Pt(100) [Fm-3m] deposited on WO<sub>3</sub>(001) [P4/nmm]
functional: r2SCAN+rVV10
minimum interfacial distance: 2.01 Å
dipole potential step across the interface: -0.824 eV

amorphous ZrO2 on GaN
functional: dielectric-dependent PBE0
remark: a learned potential made the glass
calculated energy gap of the insulator: 5.45 eV

rhombohedral ordered Ge<sub>0.125</sub>Si<sub>0.875</sub>N<sub>2</sub> (space group R-3, #148)
functional: DFT-r2SCAN
bulk elastic modulus: 342 GPa

Cu(110) [Fm-3m] deposited on TlBiS<sub>2</sub>(0001) [R-3m]
functional: r2SCAN+rVV10
remark: this method failed a lab check: work of separation
work of separation (WoS): 0.632 J/m2

Ba<sub>3</sub>GeO(010) [Pnma] covered by CaO(100) [Fm-3m]
functional: r2SCAN+rVV10 with HSE06 band edges
hole barrier from CaO into Ba<sub>3</sub>GeO: -3.41 eV
electron barrier from Ba<sub>3</sub>GeO into CaO: 1.32 eV

YB<sub>2</sub>(10-10) [P6/mmm] deposited on TaTe<sub>2</sub>(20-1) [C2/m]
functional: r2SCAN+rVV10
work of separation (WoS): 1.80 J/m2
minimum interfacial distance: 3.19 Å
ΔΦ (YB<sub>2</sub> relative to TaTe<sub>2</sub>): -1.86 eV

Fm-3m Pt(111) on R3m GeTe(11-20)
functional: r2SCAN+rVV10
remark: this method failed a lab check: work of separation
work of separation (WoS): 2.40 J/m2

Ag(111) [Fm-3m] deposited on SnO<sub>2</sub>(110) [P4<sub>2</sub>/mnm], coincidence cell 4
functional: r2SCAN+rVV10
minimum interfacial distance: 2.13 Å
dipole potential step across the interface: -1.52 eV